DFT results

According to r2SCAN+U, Cs2PaNp3O12 (P-1) has a Cs 5p orbital occupancy per atom of 6.0, a centre of gravity of the occupied Cs 5p states with respect to the top of the valence band of -7.52 eV, a Pa 6d orbital occupancy per atom of 1.6, a centre of gravity of the occupied Pa 6d states with respect to the top of the valence band of -3.62 eV, a Pa 5f orbital occupancy per atom of 1.5 and a centre of gravity of the occupied Pa 5f states with respect to the top of the valence band of -2.30 eV. According to r2SCAN+rVV10, C10H22PPt (P-1) has an avg. Bader charge (Pt) of -0.05 e, an avg. Bader charge (C) of -0.12 e, an avg. Bader charge (P) of 0.99 e and an avg. Bader charge (H) of 0.01 e. At the r2SCAN+rVV10 level, monoclinic Cs₃Sr₂PaSe₆ (C2/m, #12) shows an energy separation ΔE to the next valence band of 0.05 eV. According to r2SCAN shifted to the HSE06 gap, cubic antiperovskite Mg₃AsN has a 589 nm absorption coefficient due to k-conserving transitions of 0.00 per μm and a photovoltaic efficiency limit of a 0.5 μm film from direct optical transitions of 15.8 %.